Computed values

compound	system	functional	remark	result
ScB2/AlP(110) metal-semiconductor junction	-	r2SCAN	-	interface energy 1.32 J/m²
hexagonal ZrNi3(10-10)/γ′-Cu3Al(001) stack	-	r2SCAN+rVV10	-	work of separation 4.15 J/m²; shortest distance across 2.50 Å; contact potential -0.70 eV
LaCu2/AlGaSb2(001) metal-semiconductor junction	-	r2SCAN	-	interface energy -0.93 J/m²
AlSb/In0.375Ga0.625As0.375Sb0.625 heterostructure (substrate: InAs(001))	-	HSE06+SOC	-	electron barrier from the first layer into the second -0.851 eV; hole barrier from the first layer into the second -0.259 eV; theoretical first layer's gap 1.419 eV; theoretical second layer's gap 0.310 eV
Co3Rh on amorphous HfO2	-	r2SCAN	a learned potential made the glass	work function of the parted electrode 4.410 eV; unrelaxed work of separation 1.920 J/m²
Ga-doped TiGe2(010)/Ge(001) interface (Ga on Ge site)	1.24×10¹⁴ per cm²	HSE06	an idealized interface; the same calculation in r2SCAN failed its lab check	electron barrier 0.69 eV; hole barrier 0.06 eV
cubic ErSb(100)/orthorhombic RbO(001) stack	-	r2SCAN+rVV10	this method failed a lab check: work of separation	work of separation 0.35 J/m²
amorphous SiO2/largely crystalline HfO2 with an oxide layer of 75% Ti and 25% Te	-	r2SCAN with HSE06's opening	a learned potential made the glass	theoretical slab gap 4.099 eV
YIr2/Ge(111) metal-semiconductor junction	-	r2SCAN	-	interface energy 0.49 J/m²
InAs/ZnTe0.875Se0.125 heterostructure (substrate: InAs(110))	-	HSE06+SOC	-	hole barrier from the first layer into the second 0.157 eV; theoretical first layer's gap 0.300 eV; theoretical second layer's gap 1.796 eV
NaCl-type TbTe(100)/trigonal HfS2(0001) stack	-	r2SCAN+rVV10	this method failed a lab check: work of separation	work of separation 1.09 J/m²
orthorhombic P(010)/X1-La2SiO5(010)	-	r2SCAN+rVV10 with HSE06 band edges	-	valence offset (film less substrate) 2.85 eV; conduction offset (film less substrate) -3.00 eV